First-principles data

Calculations on a surface Cu atom (bonded to 2 H and 7 Cu; 0.2 Å above the adsorbate-free surface's top heavy atom) beside the adsorbed product of the step H2 → H* + H* (H2 dissociates at a bond to H) on clean (110) surface of copper (surface coverage 0.93 nm⁻²) with r²SCAN ΔSCF on r²SCAN+rVV10 geometries (remark: the product may have lower forms) yield a Cu 2p3/2 binding energy (referenced to the Fermi level, calibrated to one measured line) of 932.66 eV, a ΔBE(Cu 2p3/2) vs. the substrate peak of -0.14 eV, an initial-state part of BE(Cu 2p3/2) − BE(substrate Cu 2p3/2) of -0.07 eV and a screening component of the substrate-referenced copper 2p3/2 binding-energy shift of -0.07 eV.